Relaxed structures from a DFT study of As on In's site at the P core of the 90° Shockley partial in InP (F-43m)

They can include metastable forms and reference structures, such as a clean host or a free molecule. Learned potentials proposed many of the starting structures, and made any amorphous part.

The host after the guest has left (288 In and 288 P atoms), relaxed in r2SCAN:
576
Lattice="20.4103 -20.5032 0.021 22.9027 20.5032 -0.0398 0 0 16.707" pbc="T T T"
P 21.217 -17.527 0.045
In 23.615 -16.672 0.032
P 16.289 -14.075 0.044
P 23.5 -14.116 0.012
In 18.709 -13.23 0.03
P 11.419 -10.66 0.047
P 18.675 -10.67 0.014
In 13.845 -9.79 0.018
In 8.95 -6.366 0.036
P 8.851 -3.812 0.034
In 3.957 -2.983 0.036
In 1.104 0.422 0.044
In 8.189 0.401 0.047
In 39.31 3.87 0.029
P 17.446 6.45 -0.017
In 27.028 7.265 -0.014
In 34.318 7.26 0.031
P 19.838 9.847 -0.004
P 27.057 9.825 -0.001
In 15.035 10.636 0.008
In 22.235 10.701 -0.01
In 29.478 10.679 0.024
P 29.441 13.242 0.008
P 22.174 13.258 0.006
In 17.353 14.09 0.032
In 24.582 14.106 0.001
P 24.444 16.662 0
In 19.586 17.531 0.036
P 37.622 -3.85 0.095
P 3.529 -0.445 0.093
P 39.595 -0.424 0.058
In 37.157 0.453 0.108
P 36.886 3.005 0.068
In 31.905 3.739 0.13
P 31.902 6.329 0.066
P 14.986 13.188 0.059
In 32.91 -3.171 0.232
In 14.553 0.594 0.182
P 32.336 -0.674 0.765
In 12.064 0.593 1.459
P 30.245 -0.674 1.582
P 12.754 -3.715 1.934
In 29.572 -3.165 1.943
In 25.426 0.447 1.944
In 27.099 -6.464 2.042
In 12.673 -6.292 2.042
P 27.173 -3.904 2.002
In 22.532 -2.958 2.046
P 22.981 -0.42 2.024
P 11.435 3.036 2.008
P 25.729 2.995 2.019
In 28.185 3.819 2.008
In 6.76 3.886 2.041
In 13.796 3.941 2.032
In 9.07 7.266 2.018
In 20.042 -16.645 2.136
P 19.918 -14.09 2.116
P 27.085 -14.071 2.064
In 15.079 -13.211 2.137
In 22.323 -13.245 2.102
P 22.279 -10.688 2.086
P 29.449 -10.695 2.054
P 15.056 -10.643 2.116
In 31.864 -9.92 2.069
In 10.219 -9.756 2.14
In 17.483 -9.797 2.106
In 24.677 -9.837 2.075
P 31.846 -7.384 2.062
P 24.699 -7.282 2.057
P 10.231 -7.171 2.123
P 17.525 -7.235 2.099
In 19.951 -6.39 2.081
P 5.217 -3.818 2.136
P 20.107 -3.83 2.075
In 15.282 -2.923 2.05
P 15.916 -0.438 2.104
In 18.288 0.432 2.082
In 40.852 0.459 2.1
P 4.394 2.972 2.095
P 18.516 2.99 2.058
In 20.907 3.865 2.052
P 21.008 6.422 2.064
P 28.26 6.386 2.062
P 35.561 6.412 2.119
P 13.847 6.474 2.062
In 30.696 7.23 2.146
In 16.248 7.273 2.07
In 23.409 7.287 2.064
P 16.242 9.821 2.092
P 23.436 9.846 2.081
P 30.714 9.814 2.113
In 18.629 10.683 2.084
In 25.848 10.699 2.086
P 18.571 13.237 2.102
P 25.807 13.26 2.093
In 20.96 14.101 2.095
In 28.225 14.125 2.099
P 20.819 16.656 2.1
In 23.212 17.514 2.089
P 22.842 20.061 2.088
P 17.631 -17.493 2.152
In 34.212 -6.497 2.179
In 36.451 -2.977 2.194
In 7.641 -2.917 2.16
In 4.781 0.425 2.158
P 33.236 2.913 2.247
In 35.66 3.848 2.169
P 34.127 -3.944 2.3
P 7.236 -0.379 2.265
P 36 -0.432 2.254
In 33.548 0.392 2.718
In 29.15 0.415 3.815
P 12.324 -0.417 3.854
P 26.676 -0.436 3.985
In 28.254 -9.88 4.144
P 28.248 -7.335 4.135
In 30.658 -6.589 4.143
In 23.555 -6.389 4.147
P 30.647 -4.061 4.065
P 23.716 -3.829 4.124
In 26.126 -2.963 4.099
In 11.643 -2.88 4.093
In 21.812 0.446 4.135
P 29.456 2.947 4.082
P 14.933 2.974 4.104
P 22.101 2.999 4.131
In 17.318 3.839 4.138
In 10.273 3.93 4.109
In 24.519 3.866 4.108
P 24.623 6.427 4.142
P 10.263 6.472 4.109
In 27.046 7.277 4.146
P 21.231 -17.516 4.226
In 23.633 -16.663 4.209
P 16.311 -14.063 4.222
P 23.512 -14.108 4.19
In 25.907 -13.256 4.17
In 18.728 -13.221 4.207
P 11.428 -10.656 4.225
P 18.692 -10.663 4.19
P 25.857 -10.702 4.16
In 21.104 -9.815 4.177
In 13.843 -9.748 4.197
P 21.151 -7.255 4.162
P 13.864 -7.167 4.165
In 16.315 -6.352 4.184
In 9.027 -6.232 4.214
P 37.688 -3.873 4.23
P 16.437 -3.79 4.181
P 9.062 -3.628 4.219
In 3.93 -2.992 4.216
In 18.904 -2.953 4.156
P 3.537 -0.448 4.205
P 19.381 -0.423 4.208
P 39.738 -0.419 4.21
In 1.133 0.435 4.199
In 14.723 0.402 4.18
In 37.344 0.486 4.203
P 36.926 3.02 4.246
P 7.881 3.099 4.152
In 39.343 3.886 4.211
P 31.92 6.325 4.241
P 17.412 6.399 4.156
In 12.66 7.28 4.152
In 19.804 7.265 4.151
In 34.331 7.266 4.209
P 12.647 9.819 4.154
P 19.822 9.822 4.168
P 27.083 9.847 4.168
In 15.046 10.637 4.183
In 22.219 10.687 4.17
In 29.506 10.731 4.188
P 15.013 13.182 4.225
P 22.164 13.244 4.183
P 29.507 13.313 4.181
In 17.384 14.075 4.196
In 24.57 14.096 4.181
P 24.427 16.651 4.182
In 19.641 17.529 4.197
In 31.955 3.732 4.306
In 32.95 -3.152 4.423
In 8.355 0.579 4.396
P 32.454 -0.655 5.058
In 10.846 0.582 5.656
P 30.332 -0.609 5.814
In 29.631 -3.096 6.146
In 25.473 0.447 6.099
P 29.452 -10.684 6.237
In 24.687 -9.821 6.245
P 24.719 -7.263 6.236
In 19.959 -6.392 6.247
In 27.122 -6.435 6.223
P 27.231 -3.874 6.196
P 20.12 -3.835 6.226
In 22.545 -2.961 6.207
P 23.035 -0.429 6.184
P 11.44 3.03 6.172
P 18.494 2.988 6.229
P 25.733 2.998 6.184
In 28.18 3.826 6.161
In 13.83 3.852 6.208
In 20.898 3.854 6.213
P 13.843 6.408 6.219
P 21.002 6.415 6.237
P 28.257 6.393 6.228
In 9.071 7.27 6.208
In 16.233 7.255 6.245
In 23.407 7.275 6.231
P 17.632 -17.499 6.346
In 20.045 -16.647 6.322
P 19.922 -14.089 6.3
P 27.087 -14.071 6.273
In 15.088 -13.206 6.307
In 22.329 -13.241 6.282
P 22.289 -10.681 6.267
P 15.061 -10.64 6.28
In 31.855 -9.876 6.259
In 10.218 -9.755 6.308
In 17.488 -9.801 6.276
P 31.848 -7.333 6.255
P 10.229 -7.171 6.3
P 17.536 -7.242 6.256
In 34.242 -6.525 6.346
In 12.67 -6.29 6.277
P 5.191 -3.846 6.297
P 12.741 -3.707 6.276
In 36.527 -3.025 6.322
In 7.605 -2.922 6.286
In 15.249 -2.905 6.29
P 36.245 -0.47 6.27
P 6.985 -0.435 6.333
In 4.614 0.42 6.334
In 18.132 0.441 6.279
In 40.91 0.458 6.295
P 4.383 2.98 6.286
In 6.76 3.881 6.268
In 35.681 3.86 6.345
P 35.573 6.42 6.299
In 30.687 7.252 6.294
P 16.239 9.806 6.268
P 23.43 9.835 6.256
P 30.709 9.83 6.279
In 18.63 10.665 6.259
In 25.844 10.682 6.256
P 18.58 13.218 6.276
P 25.795 13.243 6.268
In 20.966 14.097 6.277
In 28.211 14.104 6.264
P 20.831 16.653 6.287
In 23.223 17.519 6.28
P 22.91 20.074 6.28
P 34.206 -3.983 6.444
P 15.672 -0.37 6.401
P 33.267 2.918 6.44
In 33.936 0.447 6.843
P 10.571 -0.438 8.035
In 29.153 0.436 8.064
P 26.667 -0.432 8.169
In 21.809 0.446 8.25
In 25.901 -13.204 8.346
P 25.875 -10.653 8.336
In 28.279 -9.823 8.321
P 21.139 -7.256 8.34
P 28.303 -7.266 8.315
P 13.895 -7.222 8.339
In 16.335 -6.388 8.348
In 23.548 -6.394 8.323
In 30.702 -6.434 8.328
P 30.788 -3.863 8.287
P 16.489 -3.835 8.331
P 23.703 -3.831 8.299
In 18.934 -2.975 8.317
In 26.112 -2.958 8.271
In 11.266 -2.904 8.269
P 19.397 -0.444 8.3
In 37.384 0.408 8.345
P 7.939 2.977 8.332
P 22.092 2.997 8.297
P 29.416 2.974 8.252
P 15.014 3.103 8.317
In 10.3 3.886 8.27
In 17.385 3.911 8.322
In 24.514 3.858 8.276
P 10.259 6.434 8.287
P 24.612 6.415 8.317
P 17.445 6.455 8.334
In 12.66 7.241 8.303
In 19.834 7.297 8.331
In 27.036 7.251 8.322
P 12.651 9.783 8.306
P 27.057 9.816 8.346
In 22.233 10.7 8.349
P 21.228 -17.52 8.416
In 23.624 -16.658 8.394
P 16.289 -14.081 8.402
P 23.518 -14.098 8.371
In 18.71 -13.231 8.387
P 11.42 -10.66 8.401
P 18.679 -10.669 8.369
In 13.845 -9.791 8.373
In 21.094 -9.818 8.353
In 8.945 -6.364 8.391
P 37.686 -3.919 8.407
P 8.846 -3.811 8.389
In 3.955 -2.985 8.402
P 39.769 -0.446 8.392
In 1.123 0.429 8.449
In 8.181 0.401 8.405
P 36.896 2.945 8.429
In 31.889 3.785 8.442
In 39.307 3.864 8.397
P 31.895 6.362 8.393
In 34.317 7.261 8.382
P 19.834 9.85 8.354
In 15.043 10.622 8.363
In 29.475 10.678 8.369
P 15.006 13.168 8.419
P 29.436 13.242 8.36
P 22.171 13.257 8.371
In 17.387 14.036 8.37
In 24.58 14.103 8.363
P 24.442 16.659 8.374
In 19.636 17.499 8.386
P 3.541 -0.446 8.47
In 14.552 0.592 8.533
In 33.191 -3.1 8.602
P 33.943 -0.638 9.263
In 12.064 0.591 9.81
P 35.963 -0.618 10.234
P 30.02 -0.505 10.24
In 25.382 0.447 10.249
P 12.754 -3.717 10.284
P 27.086 -14.069 10.418
P 22.282 -10.687 10.439
P 29.446 -10.692 10.404
In 31.857 -9.918 10.406
In 24.681 -9.827 10.427
P 31.838 -7.381 10.396
P 17.513 -7.255 10.45
P 24.712 -7.27 10.41
In 19.937 -6.401 10.427
In 27.111 -6.43 10.396
In 12.671 -6.294 10.394
P 27.213 -3.87 10.365
P 20.092 -3.84 10.418
In 22.514 -2.965 10.378
In 29.607 -3.049 10.361
In 15.282 -2.924 10.398
P 15.922 -0.439 10.448
P 22.945 -0.425 10.351
In 18.297 0.431 10.416
P 11.437 3.034 10.359
P 18.522 2.989 10.405
P 25.718 2.991 10.362
In 28.171 3.819 10.368
In 6.762 3.888 10.396
In 13.799 3.936 10.382
In 20.915 3.861 10.397
P 21.012 6.42 10.417
P 28.252 6.386 10.413
P 13.851 6.468 10.408
In 9.069 7.268 10.368
In 16.251 7.269 10.427
In 23.416 7.279 10.413
P 23.436 9.839 10.437
In 18.629 10.68 10.449
In 25.85 10.69 10.438
P 17.621 -17.507 10.522
In 20.035 -16.651 10.502
P 19.911 -14.097 10.474
In 15.03 -13.263 10.488
In 22.319 -13.245 10.456
P 15.034 -10.684 10.468
In 10.216 -9.759 10.492
In 17.461 -9.822 10.457
P 10.23 -7.174 10.475
P 5.215 -3.824 10.498
In 36.504 -3.132 10.509
In 7.64 -2.919 10.518
In 4.783 0.425 10.532
In 40.805 0.443 10.53
P 4.399 2.972 10.454
In 35.543 3.719 10.492
P 35.508 6.317 10.462
In 30.683 7.24 10.484
P 16.243 9.816 10.454
P 30.708 9.82 10.461
P 18.564 13.235 10.481
P 25.806 13.253 10.452
In 20.955 14.096 10.465
In 28.224 14.119 10.456
P 20.807 16.652 10.49
In 23.201 17.512 10.463
P 22.811 20.058 10.48
In 34.217 -6.563 10.551
P 7.236 -0.382 10.627
P 33.025 2.889 10.593
P 34.16 -4.028 10.722
In 32.303 0.427 10.904
P 12.333 -0.418 12.204
In 28.775 0.415 12.259
P 30.616 -4.114 12.422
In 26.053 -2.994 12.438
In 11.648 -2.881 12.446
P 26.4 -0.447 12.399
P 23.505 -14.115 12.543
In 25.9 -13.266 12.523
P 18.667 -10.693 12.541
P 25.845 -10.714 12.512
In 28.243 -9.897 12.497
In 13.832 -9.765 12.546
In 21.08 -9.838 12.525
P 28.229 -7.355 12.484
P 21.124 -7.278 12.511
P 13.857 -7.181 12.515
In 30.642 -6.636 12.487
In 16.307 -6.362 12.534
In 23.526 -6.412 12.492
P 23.656 -3.854 12.469
P 16.429 -3.799 12.531
In 18.894 -2.96 12.501
P 39.461 -0.433 12.543
In 14.734 0.4 12.529
In 21.789 0.443 12.474
P 29.343 2.926 12.486
P 14.937 2.973 12.455
P 22.098 2.993 12.482
P 7.885 3.094 12.503
In 17.325 3.834 12.489
In 10.276 3.925 12.459
In 24.517 3.858 12.463
P 17.416 6.394 12.511
P 24.625 6.42 12.496
P 10.263 6.466 12.456
In 12.662 7.267 12.495
In 19.808 7.263 12.508
In 27.047 7.274 12.504
P 12.646 9.803 12.486
P 19.821 9.823 12.534
P 27.084 9.843 12.523
In 22.22 10.683 12.528
In 29.507 10.723 12.546
P 22.16 13.242 12.55
P 29.51 13.306 12.536
In 24.566 14.092 12.539
P 24.42 16.648 12.549
P 21.231 -17.524 12.584
In 23.631 -16.669 12.564
P 16.265 -14.113 12.573
In 18.688 -13.255 12.558
P 11.419 -10.68 12.572
In 9.029 -6.236 12.567
P 9.067 -3.631 12.571
In 3.925 -2.995 12.576
P 3.516 -0.453 12.57
P 19.363 -0.429 12.552
In 1.104 0.425 12.583
In 36.941 0.399 12.583
P 36.824 2.957 12.581
In 39.27 3.828 12.553
P 31.877 6.35 12.601
In 34.31 7.236 12.551
In 15.044 10.619 12.55
P 15.002 13.161 12.613
In 17.362 14.074 12.575
In 19.586 17.536 12.567
P 37.636 -3.868 12.652
In 8.367 0.576 12.749
In 31.823 3.773 12.665
In 32.891 -3.159 12.769
P 32.148 -0.674 13.307
In 10.857 0.582 14.007
P 30.083 -0.714 14.141
P 27.126 -3.933 14.535
In 29.52 -3.21 14.482
In 25.325 0.466 14.519
P 11.443 3.031 14.525
P 19.898 -14.109 14.647
P 27.081 -14.083 14.623
In 22.306 -13.261 14.63
P 15.046 -10.659 14.63
P 22.263 -10.703 14.616
P 29.444 -10.709 14.585
In 24.661 -9.85 14.595
In 31.856 -9.929 14.599
In 17.473 -9.816 14.627
P 31.833 -7.397 14.588
P 17.521 -7.256 14.608
P 24.676 -7.297 14.584
In 27.077 -6.487 14.57
In 19.943 -6.405 14.599
In 12.671 -6.294 14.628
P 5.199 -3.85 14.648
P 20.09 -3.849 14.581
P 12.743 -3.711 14.628
In 22.509 -2.978 14.564
In 7.611 -2.924 14.638
In 15.251 -2.907 14.645
P 22.932 -0.439 14.564
In 18.135 0.436 14.637
In 40.73 0.428 14.632
P 4.386 2.973 14.636
P 18.495 2.982 14.584
P 25.699 3.004 14.566
In 20.9 3.845 14.57
In 28.145 3.847 14.562
In 6.762 3.871 14.618
In 13.833 3.852 14.56
P 13.843 6.409 14.571
P 21.006 6.407 14.592
P 28.244 6.406 14.604
P 35.545 6.393 14.646
In 16.235 7.249 14.601
In 9.067 7.25 14.556
In 23.41 7.269 14.586
P 16.239 9.8 14.633
P 23.434 9.829 14.609
P 30.708 9.826 14.643
In 18.623 10.679 14.622
In 25.847 10.68 14.611
P 25.8 13.239 14.62
In 20.95 14.11 14.635
In 28.216 14.1 14.617
In 23.192 17.527 14.633
P 22.785 20.074 14.62
P 17.599 -17.514 14.678
In 20.019 -16.666 14.663
In 15.062 -13.227 14.66
In 10.219 -9.764 14.658
P 10.231 -7.178 14.651
In 34.195 -6.51 14.706
In 36.415 -2.996 14.731
P 6.994 -0.437 14.683
In 4.624 0.416 14.68
In 35.614 3.827 14.695
In 30.679 7.248 14.681
P 18.562 13.237 14.656
P 20.796 16.671 14.651
P 34.098 -3.958 14.829
P 35.875 -0.459 14.787
P 15.673 -0.372 14.756
P 33.178 2.935 14.766
In 33.426 0.414 15.192
In 29.051 0.404 16.338
P 10.578 -0.438 16.385
P 26.593 -0.444 16.527
P 30.621 -4.106 16.584
In 26.07 -2.975 16.62
In 11.27 -2.904 16.621
P 29.418 2.933 16.619
In 10.301 3.885 16.624
P 10.259 6.432 16.641
In 25.884 -13.236 16.697
P 25.84 -10.693 16.687
In 28.244 -9.895 16.672
In 21.088 -9.823 16.706
P 28.23 -7.355 16.662
P 21.126 -7.263 16.694
P 13.894 -7.221 16.692
In 30.641 -6.626 16.673
In 16.335 -6.388 16.703
In 23.533 -6.406 16.676
P 16.487 -3.835 16.69
P 23.669 -3.843 16.656
In 18.932 -2.979 16.683
P 19.379 -0.446 16.676
In 21.784 0.446 16.652
P 7.94 2.975 16.686
P 22.082 2.996 16.665
P 15.012 3.106 16.674
In 17.385 3.906 16.678
In 24.498 3.867 16.655
P 24.607 6.422 16.681
In 12.661 7.239 16.659
In 19.834 7.294 16.681
P 12.648 9.78 16.667
